Q: What does PBEsol on r²SCAN+rVV10 geometries give for a free-standing (111) film of 6 cation layers cut from polar orthorhombic (Pca21) Hf0.5Zr0.5O2 (polar axis c, Hf and Zr in alternate planes, 1×2 cell, with 2 × (OH⁻ added on the positive face and H⁺ added on the negative face), doped with 2 Y for Hf and 1 O vacancy per 91 Å² cell, dopants in the outermost cation layer at the polarization's negative face) (remark: not checked against measurements; includes a lasting rearrangement of the host; sensitive to the arrangement of H)?
A: The change in vacuum-level discontinuity on dopant incorporation (surface with positive polarization charge minus surface with negative polarization charge) is 0.49 eV.

Q: What does PBEsol on r²SCAN+rVV10 geometries give for an unsupported (0001) nanosheet of 7 cation layers taken from the wurtzite polymorph of AlN (P6_3mc) (2×2 slab, 3 OH⁻ on the positive face and 3 H⁺ on the negative face, 1 La on the Al sublattice of the middle layers per 33 Å² cell) (remark: not checked against measurements; sensitive to the arrangement of H; its sign can depend on which middle layer the dopants took)?
A: The change in vacuum-level discontinuity on dopant incorporation (surface with positive polarization charge minus surface with negative polarization charge) is -0.23 eV.

Q: What does r²SCAN+rVV10 give for a free-standing (-111) slab of monoclinic (P21/c) ZrO2 with 6 cation layers (2 H2O adsorbed per face, 2 Al for Zr and 1 O vacancy per 44 Å² cell, dopants in the second cation layer) (remark: not checked against measurements; sensitive to the arrangement of H)?
A: The change in E_vac(dopant side) − E_vac(far side) due to doping is -0.32 eV.

Task: estimate the r²SCAN on r²SCAN+rVV10 geometries result for an unsupported 6-cation-layer HfO2 (101) slab cleaved from the tetragonal P42/nmc phase (indexed on a 3.6 × 3.6 × 5.2 Å cell, with 2 H2O taken up on each face, doped with 2 La for Hf and 1 O vacancy per 45 Å² cell, dopants in the outermost cation layer at the face with the lower vacuum level before doping) (remark: not checked against measurements; includes the doped film's leaving its phase; includes a lasting rearrangement of the host; sensitive to the arrangement of H).
Answer: ΔE_vac(doped) − ΔE_vac(undoped), both taken as the originally higher-E_vac face minus the originally lower one 2.40 eV

Task: estimate the PBEsol on r²SCAN+rVV10 geometries result for a free-standing (001) slab of monoclinic (P21/c) Hf0.5Zr0.5O2 with 6 cation layers (2×1 lateral cell, Hf and Zr alternating plane by plane, bare surfaces, 2 Sc on Hf sites and 1 O vacancy per 53 Å² cell, dopants in the middle layers) (remark: not checked against measurements; its sign can depend on which middle layer the dopants took).
Answer: ΔE_vac(doped) − ΔE_vac(undoped), both taken as the originally higher-E_vac face minus the originally lower one -0.28 eV

Task: estimate the PBEsol on r²SCAN+rVV10 geometries result for a free-standing (111) film of 6 cation layers cut from polar orthorhombic (Pca21) HfO2 (polar axis c, with 1 × (OH⁻ added on the positive face and H⁺ added on the negative face), doped with 2 Y for Hf and 1 O vacancy per 45 Å² cell, dopants in the outermost cation layer at the polarization's negative face) (remark: not checked against measurements; includes a lasting rearrangement of the host; sensitive to the arrangement of H).
Answer: change in vacuum-level discontinuity on dopant incorporation (surface with positive polarization charge minus surface with negative polarization charge) 0.94 eV

Q: What does r²SCAN+rVV10 give for a free-standing (111) slab of polar orthorhombic (Pca21) HfO2 with 6 cation layers (polar axis c, with 1 × (OH⁻ added on the positive face and H⁺ added on the negative face), doped with 1 Si for Hf per 45 Å² cell, dopants in the outermost cation layer at the polarization's negative face) (remark: not checked against measurements; includes a lasting rearrangement of the host; sensitive to the arrangement of H)?
A: The change in vacuum-level discontinuity on dopant incorporation (surface with positive polarization charge minus surface with negative polarization charge) is -0.89 eV.

Task: estimate the LDA on r²SCAN+rVV10 geometries result for a free-standing (-111) slab of monoclinic (P21/c) Hf0.5Zr0.5O2 with 6 cation layers (Hf and Zr in alternate planes, with 2 H2O taken up on each face, doped with 1 Ti for Hf per 44 Å² cell, dopants in the outermost cation layer at the face with the higher vacuum level before doping) (remark: not checked against measurements; sensitive to the arrangement of H).
Answer: ΔE_vac(doped) − ΔE_vac(undoped), both taken as the originally higher-E_vac face minus the originally lower one 0.11 eV

Q: What does r²SCAN+rVV10 give for a free-standing (001) slab of monoclinic (P21/c) Hf0.5Zr0.5O2 with 6 cation layers (2×1 lateral cell, Hf and Zr alternating plane by plane, bare surfaces, 2 Sm on Hf sites and 1 O vacancy per 53 Å² cell, dopants in the middle layers) (remark: not checked against measurements; includes a rearrangement of a face; its sign can depend on which middle layer the dopants took)?
A: The ΔE_vac(doped) − ΔE_vac(undoped), both taken as the originally higher-E_vac face minus the originally lower one is -0.58 eV.

Task: estimate the LDA on r²SCAN+rVV10 geometries result for a free-standing (101) film of 6 cation layers cut from tetragonal (P42/nmc) HfO2 (indexed on a 3.6 × 3.6 × 5.2 Å cell, with 2 H2O taken up on each face, doped with 1 Ti for Hf per 45 Å² cell, dopants in the outermost cation layer at the face with the lower vacuum level before doping) (remark: not checked against measurements; includes the doped film's leaving its phase; sensitive to the arrangement of H).
Answer: ΔE_vac(doped) − ΔE_vac(undoped), both taken as the originally higher-E_vac face minus the originally lower one 1.51 eV

Q: What does r²SCAN+rVV10 give for a free-standing (001) slab of polar orthorhombic (Pca21) Hf0.5Zr0.5O2 with 6 cation layers (polarization along c, alternating Hf and Zr planes, 1×2 surface cell, 2 × (OH⁻ on +P, H⁺ on −P), 1 Be on Hf sites and 1 O vacancy per 53 Å² cell, dopants in the surface cation layer on the +P side) (remark: not checked against measurements; includes a lasting rearrangement of the host; sensitive to the arrangement of H)?
A: The change in vacuum-level discontinuity on dopant incorporation (surface with positive polarization charge minus surface with negative polarization charge) is 0.17 eV.

Task: estimate the LDA on r²SCAN+rVV10 geometries result for a free-standing (001) slab of monoclinic (P21/c) Hf0.5Zr0.5O2 with 6 cation layers (Hf and Zr in alternate planes, 2×1 cell, bare, doped with 1 Ce for Hf per 53 Å² cell, dopants in the middle layers) (remark: not checked against measurements; its sign can depend on which middle layer the dopants took).
Answer: ΔE_vac(doped) − ΔE_vac(undoped), both taken as the originally higher-E_vac face minus the originally lower one 0.01 eV

Task: estimate the PBEsol on r²SCAN+rVV10 geometries result for a free-standing (001) slab of polar orthorhombic (Pca21) Hf0.5Zr0.5O2 with 6 cation layers (polar c axis, alternate Hf and Zr layers, 1 × 2 in-plane cell, OH⁻/H⁺ passivation (2 of each, OH⁻ on the positive face, H⁺ on the negative face), 1 Mg-for-Hf substitution and 1 O vacancy per 53 Å² cell, dopants in the outermost cation plane at the negative face) (remark: not checked against measurements; includes a lasting rearrangement of the host; sensitive to the arrangement of H).
Answer: change in vacuum-level discontinuity on dopant incorporation (surface with positive polarization charge minus surface with negative polarization charge) 0.06 eV

Q: What does r²SCAN on r²SCAN+rVV10 geometries give for a free-standing (100) slab of polar orthorhombic (Pca21) Hf0.5Zr0.5O2 with 6 cation layers (polar direction c, Hf and Zr on alternate planes, 1×2 cell, adsorbate-free, 1 Zn on the Hf sublattice with 1 O vacancy per 51 Å² cell, dopants in the innermost layers) (remark: not checked against measurements; the doped film is only metastable; includes a rearrangement of a face; its sign can depend on which middle layer the dopants took)?
A: The ΔE_vac(doped) − ΔE_vac(undoped), both taken as the originally higher-E_vac face minus the originally lower one is 0.07 eV.

Q: What does LDA on r²SCAN+rVV10 geometries give for a free-standing (-111) slab of monoclinic (P21/c) ZrO2 with 6 cation layers (with 2 H2O taken up on each face, doped with 2 N for O and 1 O vacancy per 44 Å² cell, dopants in the outermost cation layer) (remark: not checked against measurements; sensitive to the arrangement of H)?
A: The change in E_vac(dopant side) − E_vac(far side) due to doping is -0.84 eV.